DFT results

pristine α-Al2O3(0001), surface Al atom (bonded to 3 O, and to Cl of the adsorbate; 0.3 Å above the adsorbate-free surface's top heavy atom) beside reacted SiMeCl3 (split into CH3Cl2Si (on Al and O) and Cl (on Al)), adsorbate coverage of 0.73 per nm² | HSE06 ΔSCF on r2SCAN+rVV10 geometries (remark: its lab check passed, but had no case like this; its calibration, in a metal, may not carry over; other products may be lower) | core-level Al 2p3/2 binding energy (from the vacuum level of the adsorbate-free surface, calibrated to one measured line) 78.81 eV
(NH2 + H)/AlN(10-10) (one Al-NH2 bond per top Al, one N-H bond per top N), Al atom (in CH3AlCl; bonded to C and Cl, and to 2 N of the surface) of the adsorbed product of the step N-H* + AlMe2Cl → N-AlMeCl* + CH4, adsorbate coverage of 1.08 per nm² | HSE06 ΔSCF on r2SCAN+rVV10 geometries (remark: its lab check passed, but had no case like this; its calibration, in a metal, may not carry over; the product may have lower forms) | core-level Al 2p3/2 binding energy (from the vacuum level of the adsorbate-free surface, calibrated to one measured line) 77.97 eV
α-cristobalite SiO2(101) surface with 4.9 single silanol groups per nm², Al atom (in AlClH2N; bonded to N and Cl, and to 2 O of the surface) of the adsorbed product of the step O-AlCl2* + NH3 → O-AlCl(NH2)* + HCl (earlier: AlCl3 monomer binds at O-H and loses Cl as HCl), adsorbate coverage of 0.61 per nm² | r2SCAN ΔSCF on r2SCAN+rVV10 geometries (remark: its lab check passed, but had no case like this; its calibration, in a metal, may not carry over; the product may have lower forms) | core-level Al 2p3/2 binding energy (from the vacuum level of the adsorbate-free surface, calibrated to one measured line) 80.58 eV
bare RuAl(110), surface Al atom (bonded to 6 Ru and 4 Al, and to Br of the adsorbate; 0.1 Å below the adsorbate-free surface's top heavy atom) beside reacted HBr (split into Br (on Al and Ru) and H (on Ru)), coverage 1.00 per nm² | RPBE ΔSCF on r2SCAN+rVV10 geometries (remark: its lab check passed, but had no case like this; its calibration, in a metal, may not carry over; other products may be lower) | core-level Al 2p3/2 binding energy (from the Fermi level, calibrated to one measured line) 72.54 eV
bare NiAl(110), Al atom (bonded to C and 2 Cl, and to Ni of the surface) of intact adsorbed AlMeCl2, coverage 1.08 per nm² | RPBE ΔSCF on r2SCAN+rVV10 geometries (remark: its lab check passed, but had no case like this; its calibration, in a metal, may not carry over) | core-level Al 2p3/2 binding energy (from the Fermi level, calibrated to one measured line) 73.31 eV
bare Al(111), surface Al atom (bonded to 6 Al, and to N of the adsorbate; 0.4 Å above the adsorbate-free surface's top heavy atom) beside intact adsorbed pyridine, coverage 0.91 per nm² | PBEsol ΔSCF on r2SCAN+rVV10 geometries (remark: its lab check passed, but had no case like this) | core-level Al 2p3/2 binding energy (from the Fermi level, calibrated to one measured line) 73.08 eV | core-level Al 2p3/2 binding-energy shift (relative to the substrate's own line) 0.44 eV
Si(100)-(2×1), with one OH and one H on each dimer, and every OH on the same side of the row, Al atom (bonded to 3 C, and to O of the surface) of intact adsorbed AlMe3, coverage 0.85 per nm² | HSE06 ΔSCF on r2SCAN+rVV10 geometries (remark: its lab check passed, but had no case like this; its calibration, in a metal, may not carry over; at best metastable, as a reacted form is lower) | core-level Al 2p3/2 binding energy (from the vacuum level of the adsorbate-free surface, calibrated to one measured line) 76.72 eV